According to DFT-r2SCAN, Sc2TiPt2In3 (Amm2, #38) has a worst-axis resistivity scaling figure of merit ρ0 × λ of 41.5 ×10⁻¹⁶ Ω m². At the DFT-r2SCAN level, LaCo4B (P6/mmm, #191) shows a worst-axis resistivity scaling figure of merit ρ0 × λ of 20.6 ×10⁻¹⁶ Ω m² and a current spin polarisation P of 37 %. According to DFT-r2SCAN, ordered Mg0.2Zn0.8Rh (P4/mmm, #123) has a worst-axis resistivity scaling figure of merit ρ0 × λ of 11.0 ×10⁻¹⁶ Ω m². At the DFT-r2SCAN level, ZrTa5Nb4 (P4/mmm, #123) shows a worst-axis resistivity scaling figure of merit ρ0 × λ of 14.4 ×10⁻¹⁶ Ω m². At the DFT-r2SCAN level, Sc3NiIr2Al3 (P-62m, #189) shows a worst-axis resistivity scaling figure of merit ρ0 × λ of 32.3 ×10⁻¹⁶ Ω m². According to DFT-r2SCAN, Ca3Pt2Ga9 (Immm) has a worst-axis resistivity scaling figure of merit ρ0 × λ of 38.5 ×10⁻¹⁶ Ω m². According to DFT-r2SCAN, Nb6AlSn (Amm2, #38) has a worst-axis resistivity scaling figure of merit ρ0 × λ of 32.0 ×10⁻¹⁶ Ω m². At the DFT-r2SCAN level, VNiRuGa (I-4m2, #119) shows a worst-axis resistivity scaling figure of merit ρ0 × λ of 112 ×10⁻¹⁶ Ω m².